DFT results

Pb2TcBr8 (lead technetium bromide) (space group C2/m, monoclinic) by r2SCAN+rVV10 shifted to the HSE06 gap => refractive index at 589 nm nearly normal to the bc plane 2.41, refractive index along the b axis at 589 nm 2.59, 589 nm refractive index for polarization 3° off the c-axis 3.21
Rb3Bi2Br9 (rubidium bismuth bromide) (space group P21/c, monoclinic) by r2SCAN+rVV10 shifted to the HSE06 gap => 589 nm refractive index for polarization 42° off the c-axis 2.11, refractive index at 589 nm for light polarized at 41° to a 2.12, refractive index along the b axis at 589 nm 2.13
K3Y2AcO6 (potassium yttrium actinium oxide) (space group C2/m, monoclinic) by r2SCAN shifted to the HSE06 gap => 589 nm refractive index for polarization 31° off the c-axis 1.78, refractive index along the b axis at 589 nm 1.86, refractive index at 589 nm for light polarized at 48° to a 1.87
magnesium thioindate (MgIn2S4) (space group P-1, triclinic) by r2SCAN+rVV10 shifted to the HSE06 gap => refractive index at 589 nm for light polarized at 23° to a 2.41, real part of the refractive index at 589 nm with the electric field 23° off the b axis 2.41, refractive index at 589 nm normal to the ab plane 2.48
Tm3B5O12 (space group Pmna, orthorhombic) by r2SCAN shifted to the HSE06 gap => index of refraction for a-polarized light (589 nm) 1.82, refractive index along the b axis at 589 nm 1.82, c-axis refractive index at 589 nm 1.78
CaOs2O6 (space group P-31m) by r2SCAN shifted to the HSE06 gap => ordinary refractive index at 589 nm 3.02, c-axis refractive index at 589 nm 2.28
IrSn3S (iridium tin sulfide) (space group C2/c, monoclinic) by r2SCAN shifted to the HSE06 gap => refractive index at 589 nm normal to the ab plane 4.29, index of refraction for a-polarized light (589 nm) 4.47, refractive index along the b axis at 589 nm 5.13
PbMoO6Se (space group P-1, triclinic) by r2SCAN shifted to the HSE06 gap => 589 nm refractive index for polarization 34° off the c-axis 2.21, refractive index at 589 nm for light polarized at 51° to a 2.31, real part of the refractive index at 589 nm with the electric field 24° off the b axis 2.37
CaO (space group Cmcm) by r2SCAN shifted to the HSE06 gap => index of refraction for a-polarized light (589 nm) 1.83, refractive index along the b axis at 589 nm 1.84, c-axis refractive index at 589 nm 1.82; vs measured: CaO (lime, Fm-3m): refractive index = 1.84 (average index); CaO (lime, cubic, Fm-3m): refractive index = 1.84 (at 589 nm)
CdKSbCl6 (space group P312, trigonal) by r2SCAN+rVV10 shifted to the HSE06 gap => ordinary refractive index at 589 nm 1.96, c-axis refractive index at 589 nm 1.93
LaMg2CrN4 (lanthanum magnesium chromium nitride) (space group Pmn21, orthorhombic) by r2SCAN shifted to the HSE06 gap => index of refraction for a-polarized light (589 nm) 3.45, refractive index along the b axis at 589 nm 2.66, c-axis refractive index at 589 nm 3.31
C8H4O8Pb2 (space group P-1, triclinic) by r2SCAN+rVV10 shifted to the HSE06 gap => refractive index at 589 nm for light polarized at 40° to a 1.87, 589 nm refractive index for polarization 42° off the c-axis 1.90, real part of the refractive index at 589 nm with the electric field 24° off the b axis 1.97